Computed values

Calculations on the etch step (*Si)2SiF2 + H2O(g) → (*Si)SiF2(OH) + *SiH (H2O breaking the Si-Si back bond; once the site has reacted with 1 HF) on silicon (100)-(2×1) with a single hydrogen on each dimer atom (1.18 nm² surface cell) with HSE06-D3(BJ)//r2SCAN+rVV10 (remark: not checked against measurements) yield an adsorption energy E_ads prior to reaction, with negative values for exothermic adsorption of -0.20 eV and a reaction energy from the separated reactants to the product of -0.71 eV.
With HSE06-D3(BJ)//r2SCAN+rVV10 with a ωB97M-V cluster correction, we obtain for the etch step (*O)SiF3 + CH3F(g) → *OCH3 + SiF4(g) (CH3F breaking the last Si-O back bond; once the site has reacted with 1 HF) on a-SiO2 surface at a coverage of 4.1 F nm⁻² (surface Si with pre-reaction bonds to F of 1.56, 1.57 and 1.57 Å and to O of 1.61 Å, of which the 1.61 Å one breaks, lateral cell area 1.45 nm²) (remark: not checked against measurements; one patch of a glass that a learned potential made; one site of one small amorphous model; the surface is metastable, as it has a lower form) an adsorption energy ΔE_ads of the unreacted species (more negative = more strongly bound) of -0.17 eV, a relative energy of the separated products (separated reactants = 0) of -0.03 eV and a final-state energy relative to the separated reactants (products still adsorbed) of -0.42 eV.